Computed values

Compound & Space group & Method & m$_{e}$* [m0] \\
\hline
Bi5SbS4Te5 & Cm & SG4 & 0.15 \\
triclinic Cd$_{2}$BiSbAs$_{2}$O$_{10}$ & P1 & r2SCAN meta-GGA & 1.15 \\
Sr2SeBr2 & R-3m & r2SCAN meta-GGA & 0.71 \\
monoclinic Pb$_{2}$CdSeTe$_{2}$ & C2/m & TM & 0.22 \\